Ru2SnSi [P21] by PBEsol → mean distance from the Sn site to its 13 nearest neighbours 2.860 Å